Pb$_{2}$Sn$_{2}$CGe$_{3}$ (space group Pmm2) by PBEsol -> Debye temperature (elastic) 210.6 K
AgPt$_{3}$Pd (space group C2/c) by PBEsol -> Debye temperature (elastic) 244.9 K
Sn$_{5}$Al$_{3}$Pt$_{4}$ (space group P$\bar{4}$3m) by PBEsol -> Debye temperature (elastic) 239.9 K
GaAlK$_{2}$Te$_{4}$ (space group I$\bar{4}$2m) by PBEsol -> Debye temperature (elastic) 178.0 K
Ti$_{2}$HfSiC$_{4}$ (space group P3m1) by LDA -> Debye temperature (elastic) 454.3 K
ZrKCsF$_{6}$ (space group P312) by r2SCAN -> Debye temperature (elastic) 171.2 K
In$_{3}$PSb$_{2}$ (space group Imm2) by PBEsol -> Debye temperature (elastic) 217.9 K
AlMoMnW (space group F$\bar{4}$3m) by PBEsol -> Debye temperature (elastic) 402.8 K
TaNbZr$_{2}$N$_{4}$ (space group Pmm2) by PBEsol -> Debye temperature (elastic) 618.3 K
GaInY (space group P3m1) by PBEsol -> Debye temperature (elastic) 263.8 K
AuRbClF$_{2}$ (space group C2/m) by PET-MAD-S 1.6 (machine-learned potential) (remark: doubtful: it relaxed to a cell whose proportions differ from the given one's by over 8%) -> Debye temperature (elastic) 124.4 K
WInO4 (space group Cmmm) by vdW-DF-cx -> Debye temperature (elastic) 424.0 K